Computed values

Compound & Space group & Case & Method & Remark & Result \\
\hline
monoclinic HfO2 & No. 14 & Mg–H defect pair (Mg(Hf)–H(i)), spin-polarized, total moment 1 μB at charge state -2 and 0 μB at charge state -3, not the lowest-energy structure but a metastable one at charge state -2 & HSE06 + one-dimensional multiphonon theory & one charge is never the lowest (negative U); the pair isn't bound at some charges; one vibration describes it poorly; the host also self-traps holes; other routes probably dominate; such values missed their lab check badly, and real capture can be far faster & direct non-radiative multiphonon capture cross-section for holes at 300 K, defect initially in charge state -3 8e-20 cm²; direct non-radiative multiphonon capture cross-section for holes at 150 K, defect initially in charge state -3 5.3e-20 cm²; direct non-radiative multiphonon capture cross-section for holes at 450 K, defect initially in charge state -3 2.4e-19 cm²; direct multiphonon hole capture coefficient at 300 K for the defect in charge state -3 5.3e-13 cm³/s; activation energy of the hole capture cross section near 300 K for charge state -3 0.05 eV \\
TiN(111) surface with every next-layer N site occupied by NH & - & reaction N-H* + SiH2Cl2 → N-SiH2Cl* + HCl (first ligand exchange), A = 0.93 nm² per surface cell & rev-vdW-DF2//r2SCAN+rVV10 & r2SCAN+rVV10 missed its lab check on barriers & activation energy from the adsorbed state 0.49 eV; ETS relative to separated reactants 0.18 eV; reverse barrier from an intermediate 1.00 eV; effective energy barrier including the desorption step (largest climb from any state to any later state) 0.49 eV \\
Au & No. 225 & one fluorine atom captured by a single vacancy, F neighboring 12 Au, incl. vacancy formation, μ_F from F2(g) & RPBE on rescaled r2SCAN geometries & not checked against measurements & heat of solution without zero-point correction -0.72 eV \\
bromine-terminated silicon (100) in the 2×1 reconstruction (one Br at each end of every dimer) & - & one impact of a neutral 75 eV Ar atom, at normal incidence, aiming point 0.1 Å from the highest-lying atom (Br), impact line 0.10 Å from Br 2.1 Å higher than the top and 0.70 Å from Si at the top, slab temperature 0 K, depths taken below the host's highest atom, negative above it & r2SCAN molecular dynamics & one trajectory, not a mean & ΔPE at 0.7 fs -0.01 eV; ΔPE at 4.1 fs 0.03 eV; ΔPE at 7.5 fs 0.70 eV; ΔPE at 11 fs 5.70 eV; ΔPE at 14.8 fs 35.18 eV; ΔPE at 16.6 fs 52.18 eV \\